First-principles data

1. 3C-SiC [F-43m], Fe on C's site, charge +2, 2 unpaired electrons, Fe relaxed off the site, like an interstitial beside a vacancy, no free-carrier scattering: HSE06 (partly with r2SCAN force constants) + T-matrix and Boltzmann transport (remark: the same calculation in r2SCAN missed its lab check on dopants that give free carriers; the defect's scattering is probably a little low; leaves out scattering by the defect's spin or reorientation; may not be converged in the phonon mesh; from a small supercell, whose images affect the defect strongly) phonon thermal conductivity at room temperature and a defect density of 1 × 10¹⁷ cm⁻³ 538 W/(m·K), phonon thermal conductivity at room temperature and a defect density of 1 × 10¹⁸ cm⁻³ 509 W/(m·K), phonon thermal conductivity at room temperature and a defect density of 1 × 10¹⁹ cm⁻³ 385 W/(m·K), lattice thermal conductivity κL (300 K, 1e20 defects/cm³) 198 W/(m·K)
2. m-ZrO2(-111) hydroxylated with 4.5 bridging OH nm⁻², reaction C6H11* + H2 → C6H12 + H* at a full inhibitor layer of 3-hexyne (bound by hexyne + H* → C6H11*; 3.0 per nm²), lateral cell area: 1.33 nm²: ωB97M-V//r2SCAN+rVV10 (remark: r2SCAN+rVV10 missed its lab check on layers' densities and losses; the reference surface relaxed to a lower form) apparent barrier (transition state vs. separated reactants) 2.81 eV, energy of the adsorbed products relative to the separated reactants -0.54 eV, reaction energy from the separated reactants to the separated products 0.22 eV, gaseous product desorption energy 0.76 eV
3. PH3(ads) on surface-fluorinated α-phase Al2O3(0001) with 15.3 bridging F per 100 Å², 0.73 intact molecules per nm²: r2SCAN+rVV10 (remark: not checked against measurements) binding energy to the surface (negative if bound) -0.15 eV
4. a-InGaZnO4 at a low density of 5.53 g/cm³, In atom (bonded to 5 O; 2.80 Å from the defect) at interstitial H (charge -1; as a hydroxyl; nearest metals In at 2.5 Å, Ga at 2.6 Å, In at 2.8 Å, In at 2.8 Å and Zn at 2.9 Å): LAK on r2SCAN geometries (remark: such values missed their lab check, which had only other elements; a learned potential made the glass; it may ionize in a larger cell; metals trap two of the electrons, and in HSE06 such forms are almost never as stable as charge +1) ¹¹⁵In quadrupole coupling C_Q (eQV_zz/h) 160 MHz
5. amorphous HfO2 with 6.7 OH/nm², reaction OH* + imidazole → N2C3H3* + H2O, lateral cell area: 1.19 nm²: ωB97M-V//r2SCAN+rVV10 (remark: not checked against measurements; one patch of a glass that a learned potential made; other bonds change too) reaction energy from the separated reactants to the separated products 0.96 eV, gaseous product desorption energy 1.95 eV
6. amorphous In-Ga oxide (In:Ga = 1:5), nearest metal to an H on metal at interstitial H (charge -1): r2SCAN ΔSCF (remark: not checked against measurements; a learned potential made the glass; without the cell's charged background, about 0.2 eV higher per unit of positive charge; some sites include a lasting rearrangement of the glass; most sites probably have a lower form) mean Ga 2p core-level binding-energy shift over 8 Ga sites (relative to the Ga mean in the defect-free film) -0.49 eV, lowest Ga 2p binding energy shift among 8 Ga sites with respect to the Ga average in the defect-free film -0.64 eV, Ga 2p BE shift vs. the defect-free film's Ga mean (highest of 8 sites occupied by Ga) -0.27 eV
7. HCl adsorbed on α-cristobalite SiO2(101) with 2.4 OSiMe3 and 2.4 OH per nm², coverage 0.61 per nm², intact: CCSD(T)-corrected RPA+rSE//r2SCAN+rVV10 (remark: not checked against measurements; distant slab atoms move, so it may depend on the cell's size; one of several forms of this termination) binding energy to the surface (negative if bound) -0.39 eV
8. MoO2Cl2 on an unpassivated Si(100) wafer surface, p(2×2) with buckled dimers, 0.85 intact molecules per nm²: ωB97M-V//r2SCAN+rVV10 (remark: the same calculation in r2SCAN+rVV10 missed its lab check; at best metastable, as a reacted form is lower in r2SCAN+rVV10) binding energy to the surface (negative if bound) -3.44 eV
9. Ru(0001)-(2×2)-O (0.25 ML, hcp sites) after adsorption of 11.9 Cl/nm², reaction 1/2 Cl2(g) → Cl(surface), lateral cell area of 1.01 nm²: rev-vdW-DF2//r2SCAN+rVV10 (remark: r2SCAN+rVV10 missed its lab check; a rebuilt layer, which a real surface needn't reach) average reaction energy from zero to this coverage -1.26 eV, mean ΔE_rxn from 7.9 nm⁻² up to this coverage -0.02 eV
10. two-atom system of uncharged Br and Xe in free space, minimum-energy electronic state among those found: scalar-relativistic r2SCAN highest occupied one-electron energy level at an internuclear separation of 0.3 Å -4.20 eV, highest occupied one-electron energy level at an internuclear separation of 0.35 Å -2.65 eV, highest occupied one-electron energy level at an internuclear separation of 0.4 Å -3.21 eV, highest occupied one-electron energy level at an internuclear separation of 0.45 Å -2.71 eV, highest occupied one-electron energy level at an internuclear separation of 0.5 Å -3.82 eV, highest occupied one-electron energy level at an internuclear separation of 0.6 Å -2.59 eV
11. amidinate ligand transfer to the Ni(111) surface (AlH(Me-amd)* → AlH* + Me-amd*), Me-amd: N,N'-dimethylacetamidinate: rev-vdW-DF2 breaking Al-N bond distance at the TS 3.53 Å, TS imaginary mode frequency with a frozen slab (absolute value) 49 1/cm, net Bader charge of the adsorbate at the transition state 0.67 e, ΔZPE‡ (forward) -0.02 eV
12. the aqueous cleavage of the In-O bond of [In(OH)3-OSi(OH)3]⁻ (a cluster model of a silicate of In) by HF2⁻, 3 further explicit waters, etchant at 1 mol/L, a path on which the metal first binds the new group: ωB97M-V/C-PCM//B3LYP-D4 (remark: this method missed its lab check; continuum solvation is poor at so high a charge; includes the metal's uptake of water; the metal may hold too few waters; forms with a further bridge, which can be much lower, were left out) ΔG of the reactant complex vs. separated reactants (25 °C) 4.7 kJ/mol, ΔG of TS1 for In-F bond formation at 25 °C with respect to the separate reactants 9.1 kJ/mol, G_rel of the 1st intermediate (intact bond, new metal-bound group other than H2O, T = 25 °C, referenced to separated reactants) -28.8 kJ/mol, ΔG(separated reactants → transition state 2) for forming the In–F bond at 25 °C -14.0 kJ/mol, ΔG(IM2) relative to isolated reactants (bond unbroken, new metal-bound group other than H₂O, T = 25 °C) -41.2 kJ/mol, Gibbs free energy of TS3 (2 H transfers) relative to the separated reactants at 25 °C -19.9 kJ/mol
13. monoclinic (P21/c) Hf0.5Zr0.5O2 with Sc on 3.12% of the cation sites and Ta on 3.12% of the cation sites, stress-free, one quasi-random Hf15Zr15ScTaO64 cell: r2SCAN+rVV10 average effective coordination number of Sc 6.6, average bond length lav of Sc 2.153 Å, average effective coordination number of Hf 6.7, average bond length lav of Hf 2.127 Å, average effective coordination number of Zr 6.7, average bond length lav of Zr 2.138 Å
14. fifth transition state in the aqueous cleavage of the Si-N bond of SiH2(NH2)-NHSiH3 (a cluster model of hydrogen-rich nitride or polysilazane) by water (helped by H3PO4), 3 further explicit waters, etchant at 1 mol/L, associative path; at this point: Si-O breaks: ωB97M-V/SMD//B3LYP-D4 WBI of the Si–N bond to the leaving group 0.46, charge of the central Si in Knizia's intrinsic atomic orbital scheme 1.25 e, intrinsic atomic orbital (IAO) charge of the departing nitrogen -0.93 e
15. the first transition state in the aqueous cleavage of the Sn-O bond of Sn(OH)3-OIn(OH)2(H2O) (a cluster model of an oxide of In, Ga, Zn or Sn, such as IGZO or ITO) by H2O2 (keeping its O-O bond), 3 further explicit waters, etchant at 1 mol/L, a path on which the metal first binds the new group; at this point: Sn-O forms: ωB97M-V/SMD//B3LYP-D4 WBI of the Sn–O bond to the leaving group 0.45, charge of the central Sn in Knizia's intrinsic atomic orbital scheme 1.97 e, intrinsic atomic orbital (IAO) charge of the departing oxygen -0.87 e, Wiberg bond order of the Sn–O bond being formed 0.04
16. dissociation of adsorbed Al(CH3CH(CH2)CH3) into adsorbed Al and adsorbed CH3CH(CH2)CH3 on the Al-terminated Al3Ti(110) surface: harmonic transition-state theory on RPBE//rev-vdW-DF2 log10 of the forward rate constant in s⁻¹ at 200 °C -0.2, log10 of the forward rate constant in s⁻¹ at 300 °C 2.1, log10 of the forward rate constant in s⁻¹ at 400 °C 3.7, common logarithm of the rate constant of the back reaction in s⁻¹ per site, at 300 °C and unit coverages 6.4
17. clean TiN(100), reaction SiMe3Cl → SiMe3* + Cl* (SiMe3Cl = chlorotrimethylsilane), lateral cell area: 1.16 nm²: RPBE//r2SCAN+rVV10 (remark: not checked against measurements) energy of the adsorbed products relative to the separated reactants 0.45 eV
18. wz-Zn0.67Mg0.33O with Sn and compensating vacancies on 2.08% and 2.08% of the cation lattice sites, respectively, σ = 0, monodomain, single SQS configuration, Zn30Mg16SnO48: PBEsol (remark: the same calculation in r2SCAN+rVV10 missed its lab check; uncertain, as one strain is very soft; linear only in small strains; functionals disagree widely) piezoelectric charge coefficient (d33) 33.9 pm/V
19. elementary step SiF3* + * → SiF2* + F* on Ir(111): harmonic transition-state theory on RPBE//rev-vdW-DF2 log10 of the forward rate constant in s⁻¹ at 200 °C -4.7, log10 of the forward rate constant in s⁻¹ at 300 °C -1.6, log10 of the forward rate constant in s⁻¹ at 400 °C 0.6, common logarithm of the rate constant of the back reaction in s⁻¹ per site, at 300 °C and unit coverages 8.7
20. a-In–Ga–Zn–O with cation ratio In:Ga:Zn = 10:1:1, O atom (bonded to 3 In and 1 Zn; 3.47 Å from the defect) at interstitial H (charge -1; as H on metal; nearest metals In at 1.9 Å, In at 2.2 Å, In at 2.6 Å, In at 3.2 Å and In at 3.3 Å): r2SCAN (remark: such values missed their lab check; a learned potential made the glass; usually not the lowest form at this charge) ¹⁷O NMR quadrupolar coupling parameter C_Q 3.15 MHz, η (EFG) 0.60
21. reaction [TiOF4]²⁻ + HF ⇌ [TiF5(OH)]²⁻ in aqueous solution: PBE0-D3(BJ)/SMD//B3LYP-D4 with no outer waters (remark: not checked against measurements, and ωB97M-V/SMD's mean absolute error on binding constants is 8.1 log units) log K value for the reaction at 25 °C 8.2
22. CH2CHCHCO on Rh(211): detailed balance with unit sticking on RPBE//rev-vdW-DF2 (remark: the same calculation in rev-vdW-DF2 missed its lab check on binding energies) common logarithm of the desorption rate coefficient k_des in s⁻¹ at 200 °C 2.3, common logarithm of the desorption rate coefficient k_des in s⁻¹ at 300 °C 5.2, common logarithm of the desorption rate coefficient k_des in s⁻¹ at 400 °C 7.3
23. rock-salt TiN(001) / hcp Ru(0001) junction, bottom-to-top order, 11:16 surface-cell match, maximum strain 1.5%, 4° twist between close-packed rows of successive crystals: r2SCAN (remark: this method missed its lab check; an idealized interface; a lower structure may exist) work of adhesion of Ru on TiN 2.05 J/m2
24. amorphous Si3N4 with 4.3 NH2 and 4.3 NH per nm², reaction [C5H7O2]* + Mo(C6H6)2 → [C5H7O2]Mo(C6H6)* + C6H6 at a full inhibitor layer of acetylacetone (enol) (bound by Hacac + NH2* → C5H7O2* + NH3; 3.4 per nm²), 1.16 nm² cell: optB88-vdW//r2SCAN+rVV10 (remark: not checked against measurements; a structure isn't fully relaxed; from a constrained structure, not a true saddle; its edge-sharing tetrahedra may be unusually reactive; one patch of a glass that a learned potential made; the slab has a lower form; the top may be a constrained point on the way into the layer) apparent barrier (transition state vs. separated reactants) 0.78 eV